Simulation summary

Calculations on a Cl_Te center (site 3 of 4) in ZnCd5Te6 (space group R3) (1 in 12) with HSE (remark: doubtful: it includes the strain energy of another functional's geometry) yield a substitutional energy of 0.85 eV.